DFT results

| formula | space group | case | method | remark | substitutional energy [eV] |
|---|---|---|---|---|---|
| ZnCu₂SiS₂Te₂ | No. 42 | substitutional bismuth impurity at the tellurium site (Bi_Te), 1 out of 8 | DFT-LDA | doubtful: it includes the strain energy of another functional's geometry | 1.1 |
| Al₈Mo₂Ti | No. 8 | substitutional magnesium impurity at the titanium site (Mg_Ti), 1 out of 5 | PET-MAD-S 1.6 (machine-learned potential) | - | 1.4 |
| Cu₃AsS₄ | No. 215 | substitutional cadmium impurity at the copper site (Cd_Cu), 1 out of 12 | PBEsol+D3(BJ) | doubtful: it includes the strain energy of another functional's geometry | -0.1 |
| Cu₂LaGeSi | No. 107 | substitutional antimony impurity at the silicon site (Sb_Si), 1 out of 5 | N12 | doubtful: it includes the strain energy of another functional's geometry | 0.3 |
| ZnLiFrPo₂ | No. 119 | substitutional antimony impurity at the polonium site (Sb_Po), 1 out of 10 | HSE06 hybrid DFT | - | 1.6 |
| TiCoSi4 | R-3m | Ge substituting for Si (6-fold site), 1 in 16 | optPBE-vdW | doubtful: it includes the strain energy of another functional's geometry | 0.5 |
| PdTa | No. 129 | substitutional aluminum impurity at the tantalum site (Al_Ta), 1 out of 16 | r²SCAN+SOC | - | -0.7 |
| KCdCO3F | P-6c2 | N substituting for O, 1 in 18 | r2SCAN meta-GGA | - | 4.4 |
| thortveitite-type scandium pyrogermanate | No. 12 | substitutional phosphorus impurity at the germanium site (P_Ge), 1 out of 6 | r2SCAN meta-GGA | doubtful | 0.2 |
| magnesium orthosilicate (Mg₂SiO₄) | No. 164 | substitutional beryllium impurity at the silicon site (Be_Si), 1 out of 6 | r²SCAN-L | doubtful: it includes the strain energy of another functional's geometry | 5.8 |
| thortveitite (Sc2Si2O7) | C2/m | Br substituting for O (site 3 of 3), 1 in 21 | HSE06 hybrid DFT | - | 7.0 |
| AgIr₃La₂Sb₄ | No. 21 | substitutional gallium impurity at the antimony site (Ga_Sb) (site 3 of 3), 1 out of 12 | r²SCAN+SOC | doubtful: it includes the strain energy of another functional's geometry | 0.2 |
| Y₄Se₃S | No. 221 | substitutional bismuth impurity at the yttrium site (Bi_Y) (next to 6 Se), 1 out of 16 | PET-MAD-S 1.6 (machine-learned potential) | - | 4.0 |
| TiZrHf₃N₅ | No. 160 | substitutional arsenic impurity at the nitrogen site (As_N) (site 2 of 5), 1 out of 20 | vdW-DF3-opt2 | doubtful: it includes the strain energy of another functional's geometry | 5.7 |
| TiZrTe₄ | No. 10 | substitutional cobalt impurity at the titanium site (Co_Ti), 1 out of 4 | SevenNet-0 (machine-learned potential) | doubtful: it includes the strain energy of another functional's geometry | 2.0 |
| Nb₂TiZrN₄ | No. 156 | substitutional sulfur impurity at the nitrogen site (S_N) (next to 3 Nb and 3 Ti), 1 out of 16 | HSE06 hybrid DFT | - | 2.4 |
| PdCoP | No. 129 | substitutional manganese impurity at the cobalt site (Mn_Co), 1 out of 8 | MACE-MPA-0 (machine-learned potential) | - | 0.2 |
| beta-MoSi2 | P6222 | Ru substituting for Si, 1 in 18 | r2SCAN meta-GGA | - | 2.0 |
| A15 SnV₃ | No. 223 | substitutional antimony impurity at the tin site (Sb_Sn), 1 out of 8 | DFT (PBEsol) | - | -0.6 |
| distrontium cuprate (Sr₂CuO₃) | No. 71 | substitutional aluminum impurity at the copper site (Al_Cu), 1 out of 5 | N12 | doubtful: it includes the strain energy of another functional's geometry | -3.6 |
| MnCrAs | No. 129 | substitutional magnesium impurity at the manganese site (Mg_Mn), 1 out of 8 | DFT (PBEsol) | - | 0.1 |
| Hg₂Cd₂SeTe₃ | No. 6 | substitutional silver impurity at the cadmium site (Ag_Cd) (next to 1 Se and 3 Te), 1 out of 8 | HSE06 hybrid DFT | doubtful: it includes the strain energy of another functional's geometry | 1.6 |
| stannite HgCu₂SiTe₄ | - | substitutional bismuth impurity at the copper site (Bi_Cu), 1 out of 8 | PET-OMAD-S (machine-learned potential) | - | 1.6 |
| Ir₂Ti₃Ge₃ | No. 189 | substitutional gallium impurity at the germanium site (Ga_Ge), 1 out of 9 | MS-PBEl | doubtful: it includes the strain energy of another functional's geometry | 0.2 |
| Mg5Pd6Sn | P2/m | Au substituting for Pd (next to 7 Mg, 6 Pd and 1 Sn), 1 in 12 | HSE06 hybrid DFT | doubtful: it includes the strain energy of another functional's geometry | 0.6 |
| 2H-YCuO2 | P63/mmc | Sb substituting for Cu, 1 in 8 | DFT-LDA | doubtful: it includes the strain energy of another functional's geometry | 1.5 |
| yttrium hexaboride (YB₆) | No. 221 | substitutional tungsten impurity at the yttrium site (W_Y), 1 out of 4 | r2SCAN meta-GGA | - | 6.1 |
| AlIn₄AgTe₈ | No. 111 | substitutional bismuth impurity at the tellurium site (Bi_Te) (next to 1 Ag and 2 In), 1 out of 16 | HSE06 hybrid DFT | doubtful: it includes the strain energy of another functional's geometry | 1.3 |
| GaInS₃ | No. 169 | substitutional niobium impurity at the indium site (Nb_In), 1 out of 6 | r2SCAN meta-GGA | - | 0.1 |
| Cd₃MgTe₄ | No. 25 | substitutional gallium impurity at the cadmium site (Ga_Cd) (site 1 of 2), 1 out of 12 | HSE06 hybrid DFT | - | 1.2 |
| cadmium metastannate (CdSnO₃) | No. 62 | substitutional gold impurity at the cadmium site (Au_Cd), 1 out of 8 | SevenNet-l3i5+D3(BJ) (machine-learned potential) | - | 3.7 |
| Cd₂GeAs₄ | No. 62 | substitutional lithium impurity at the arsenic site (Li_As) (4-fold site), 1 out of 16 | DFT (PBEsol) | - | 0.3 |